IrNb2Pt2Sn3 [#44]; r2SCAN meta-GGA; density 10.38 g/cm3; cohesive energy 5.53 eV per atom; density of states at the Fermi level 0.87 per eV per atom
In5LiNa [#123]; r2SCAN meta-GGA; magnetic moment 0.00 μB/atom
InTh [#63]; r2SCAN meta-GGA (remark: the magnetic order is undecided); site magnetic moment (max.) 0.12 Bohr magnetons; saturation magnetic polarisation Js 0.06 T; modulus of the electron spin polarization P(EF) 32 %; energy gain of the FM state over the most stable alternative spin configuration 3 meV per magnetic atom
F24Lu8O12Os3 [#115]; HSE06 hybrid DFT; calculated band gap 5.18 eV
BrCdF [#129]; r2SCAN meta-GGA; E_form -1.71 eV per atom
NbS3Tl [#62]; r²SCAN+rVV10; calculated band gap 0.51 eV
PaPt4Zr [#107]; r2SCAN meta-GGA; E_form -1.15 eV per atom
C2N2S2Sr [#12]; r2SCAN meta-GGA; density 2.41 g/cm3; energy relative to the most stable decomposition products 185 meV per atom; cohesive energy 5.17 eV per atom
ordered Cs0.5Rb0.5ClF [#107]; r2SCAN meta-GGA; density 3.37 g/cm3; energy relative to the most stable decomposition products 8 meV per atom; cohesive energy 2.96 eV per atom
Cl5PdZn [#82], wavelength: 633, thickness: 10; PBE, from the optical spectrum; Drude plasma energy ħω_p 2.57 eV
Ag2O4Se [#70]; HSE06 hybrid DFT; magnetic moment 0.00 μB/atom
CuIn5La3 [#189]; GGA-PBEsol; magnetic moment 0.00 μB/atom
TaS2 [R-3m]; optB86b-vdW; density 6.88 g/cm3; energy relative to the most stable decomposition products 28 meV per atom; density of states at the Fermi level 0.49 per eV per atom; vs measured: TaS2 (hexagonal, P63/mmc): density 6.86 g/cm³
Ca2Cu [#62]; r²SCAN+rVV10; α_sol (flat surface) 26 %; Q_LSP (−ε′/ε″) at 633 nm 1.71; optical reflectance for 633 nm light 75 %; visible light transmittance of a film 10 nm thick 57 %; polarization contrast in reflectance at 633 nm 4 points; avg. imaginary dielectric constant from band-to-band transitions (800–2500 nm) 32.2
Br2Pb2Se [#62]; r²SCAN+rVV10; cell volume per atom 30.4 Å3/atom
Cs2K2O4Ti [#121]; crystal optics for second-harmonic generation (r²SCAN+rVV10's bands, shifted to HSE06's gap); shortest wavelength generated by phase-matched frequency doubling 352 nm; double refraction for 1064 nm light 0.057
Na2O8S2 [#2]; r2SCAN meta-GGA (remark: without LO-TO splitting); highest-frequency Γ mode without LO–TO splitting 1292 cm-1
P2S6Ti [#43]; HSE06 hybrid DFT; calculated band gap 2.33 eV
As2Ga2Sr [#194]; r2SCAN meta-GGA; density 5.13 g/cm3; energy relative to the most stable decomposition products 13 meV per atom; cohesive energy 3.42 eV per atom; vs measured: As2Ga2Sr (monoclinic, P2/m): density 5.175 g/cm³ (200 K, X-ray density)
CrSeBr [I41md]; HSE06 hybrid DFT; calculated minimum direct energy gap 2.16 eV
Th2SnN2S2 [R-3m]; r2SCAN meta-GGA; calculated minimum direct energy gap 2.09 eV
F6Hg3Nb [#162]; r²SCAN+rVV10; magnetic moment 0.00 μB/atom
La4Lu [#166]; r2SCAN meta-GGA; magnetic moment 0.02 μB/atom
FHfLuO3 [#2]; r2SCAN meta-GGA (remark: without LO-TO splitting); highest-frequency Γ mode without LO–TO splitting 707 cm-1